DFT results

compound & space group & theory & result \\
\hline
Rb3Ac(BO3)2 & P-3m1 & r2SCAN meta-GGA & nearest-neighbour B–O distance 1.39 Å; nearest-neighbour Ac–O distance 2.50 Å; nearest-neighbour Rb–O distance 2.87 Å \\
K(NH$_3$)$_2$Br & C2/c, no. 15 & r²SCAN+rVV10 & nearest-neighbour N–H distance 1.02 Å; nearest-neighbour H–Br distance 2.61 Å; nearest-neighbour K–N distance 2.88 Å \\
Ba2Cu & I4/mmm & r²SCAN+rVV10 & nearest-neighbour Ba–Cu distance 3.35 Å \\
Gd$_2$GeWO$_8$ & I$\bar{4}$, no. 82 & r2SCAN meta-GGA & nearest-neighbour Ge–O distance 1.78 Å; nearest-neighbour W–O distance 1.79 Å; nearest-neighbour Gd–O distance 2.37 Å \\
BaSbAs & Amm2, no. 38 & r²SCAN+rVV10 & minimum As–As interatomic distance 2.54 Å; minimum Sb–Sb interatomic distance 2.93 Å; nearest-neighbour Ba–As distance 3.42 Å \\
Cs$_2$AgHgCl$_5$ & Cmc2$_1$, no. 36 & r²SCAN+rVV10 & nearest-neighbour Ag–Cl distance 2.47 Å; nearest-neighbour Hg–Cl distance 2.50 Å; nearest-neighbour Cs–Cl distance 3.35 Å \\
CsKZrS$_3$ & C2/c, no. 15 & r²SCAN+rVV10 & nearest-neighbour Zr–S distance 2.37 Å; nearest-neighbour K–S distance 3.02 Å; nearest-neighbour Cs–S distance 3.54 Å \\
BiScO3 & Pnma & r2SCAN meta-GGA & nearest-neighbour Sc–O distance 2.06 Å; nearest-neighbour Bi–O distance 2.16 Å \\
YMg$_2$Pd$_5$ & I4/mmm, no. 139 & r2SCAN meta-GGA & nearest-neighbour Mg–Pd distance 2.69 Å; minimum Pd–Pd interatomic distance 2.92 Å; nearest-neighbour Y–Pd distance 2.92 Å \\
ScHf2Pd3 & Imma & r2SCAN meta-GGA & nearest-neighbour Hf–Pd distance 2.73 Å; nearest-neighbour Sc–Pd distance 2.96 Å \\
Ca2Fe2Ni15 & R-3m & r2SCAN meta-GGA & minimum Fe–Fe interatomic distance 2.30 Å; minimum Ni–Ni interatomic distance 2.36 Å; nearest-neighbour Ca–Ni distance 2.94 Å \\
Be2 F7 Li2 Rb1 & P21/c & r2SCAN meta-GGA & nearest-neighbour Be–F distance 1.53 Å; nearest-neighbour Li–F distance 1.82 Å; nearest-neighbour Rb–F distance 2.84 Å \\
KPuGeS3 & P21/m & r²SCAN+rVV10 & nearest-neighbour Ge–S distance 2.31 Å; nearest-neighbour Pu–S distance 2.76 Å; nearest-neighbour K–S distance 3.19 Å \\
SrAu2F8 & I-4 & r2SCAN meta-GGA & nearest-neighbour Au–F distance 1.91 Å; nearest-neighbour Sr–F distance 2.47 Å \\
KBiCuCl$_6$ & C2, no. 5 & r²SCAN+U+rVV10 & nearest-neighbour Cu–Cl distance 2.30 Å; nearest-neighbour Bi–Cl distance 2.62 Å; nearest-neighbour K–Cl distance 3.09 Å \\
CdPa$_4$O$_{10}$ & I4/m, no. 87 & r2SCAN meta-GGA & nearest-neighbour Pa–O distance 2.31 Å; nearest-neighbour Cd–O distance 2.43 Å \\
BaAuCmSe$_3$ & Cmcm, no. 63 & r²SCAN+rVV10 & nearest-neighbour Au–Se distance 2.59 Å; nearest-neighbour distance d(Cm–Se) 2.92 Å; nearest-neighbour Ba–Se distance 3.23 Å \\
ScPd5Zn4 & P4/mmm & r2SCAN meta-GGA & nearest-neighbour Pd–Zn distance 2.64 Å; nearest-neighbour Sc–Pd distance 2.75 Å \\
copper oxychloride (Cu$_2$(OH)$_3$Cl) & C2/m, no. 12 & r2SCAN meta-GGA & nearest-neighbour O–H distance 0.98 Å; nearest-neighbour Cu–O distance 1.95 Å; nearest-neighbour H–Cl distance 2.09 Å \\
LaPd$_2$In & Pmma, no. 51 & r2SCAN meta-GGA & nearest-neighbour Pd–In distance 2.67 Å; minimum Pd–Pd interatomic distance 2.81 Å; nearest-neighbour La–Pd distance 2.90 Å \\
K$_2$FePuO$_6$ & Fm$\bar{3}$m, no. 225 & r²SCAN+U & nearest-neighbour Pu–O distance 2.01 Å; nearest-neighbour Fe–O distance 2.02 Å; nearest-neighbour K–O distance 2.85 Å \\
Sc$_5$HfAl$_2$ & Pbam, no. 55 & r2SCAN meta-GGA & nearest-neighbour Sc–Al distance 3.08 Å; nearest-neighbour Hf–Al distance 3.09 Å; minimum Sc–Sc interatomic distance 3.10 Å \\
Br6 Cs2 Hg2 U1 & C2/m & r²SCAN+rVV10 & nearest-neighbour U–Br distance 2.79 Å; nearest-neighbour Hg–Br distance 3.42 Å; nearest-neighbour Cs–Br distance 3.64 Å \\
La$_4$Co$_2$Rh & I$\bar{4}$2d, no. 122 & r2SCAN meta-GGA & nearest-neighbour La–Co distance 2.69 Å; nearest-neighbour La–Rh distance 2.83 Å \\
CuGaAl$_2$ & Cmcm, no. 63 & r2SCAN meta-GGA & nearest-neighbour Cu–Al distance 2.51 Å; nearest-neighbour Cu–Ga distance 2.54 Å \\
Na$_2$Co$_5$Mo$_4$O$_{16}$Cl$_4$ & P$\bar{1}$, no. 2 & r²SCAN+U & nearest-neighbour Mo–O distance 1.72 Å; nearest-neighbour Co–O distance 2.02 Å; nearest-neighbour Na–O distance 2.36 Å; nearest-neighbour Co–Cl distance 2.43 Å \\
Tl$_3$Mn$_2$HfSe$_6$ & C2/m, no. 12 & r²SCAN+rVV10 & nearest-neighbour Hf–Se distance 2.68 Å; nearest-neighbour Mn–Se distance 2.68 Å; nearest-neighbour Tl–Se distance 3.20 Å \\
C$_{16}$H$_{20}$O & P$\bar{1}$, no. 2 & r²SCAN+rVV10 & nearest-neighbour H–O distance 0.97 Å; nearest-neighbour C–H distance 1.08 Å; minimum C–C interatomic distance 1.33 Å; nearest-neighbour C–O distance 1.43 Å \\
Ti3Rh2Si3 & Cmcm & r2SCAN meta-GGA & minimum Si–Si interatomic distance 2.31 Å; nearest-neighbour Rh–Si distance 2.32 Å; nearest-neighbour Ti–Si distance 2.59 Å \\
TiNbSi$_2$Sb$_2$ & P4mm, no. 99 & r2SCAN meta-GGA & minimum Si–Si interatomic distance 2.57 Å; nearest-neighbour Ti–Si distance 2.67 Å; nearest-neighbour Nb–Si distance 2.69 Å; nearest-neighbour Ti–Sb distance 2.81 Å; nearest-neighbour Nb–Sb distance 2.85 Å \\
KScSiSe$_4$ & P2$_1$/m, no. 11 & r²SCAN+rVV10 & nearest-neighbour Si–Se distance 2.23 Å; nearest-neighbour Sc–Se distance 2.68 Å; nearest-neighbour K–Se distance 3.15 Å \\
RhIr$_3$ & Pm$\bar{3}$m, no. 221 & r2SCAN meta-GGA & nearest-neighbour Rh–Ir distance 2.71 Å \\